Calculated properties

| Formula | Case | Theory | Remark | Log10 of the reverse rate constant in s⁻¹ (250 °C) | Log10 of the reaction probability per collision (250 °C) |
|---|---|---|---|---|---|
| amorphous Al2O3 with 7.2 OH per nm² | reaction OH* + BuCCH → C6H9* + H2O (BuCCH = 1-hexyne), 1.11 nm² cell, gas at 10 Pa | transition-state theory on r2SCAN+rVV10 | this method missed its lab check on sticking probabilities; one patch of a glass that a learned potential made; the slab has a lower form | 12.0 | -14.7 |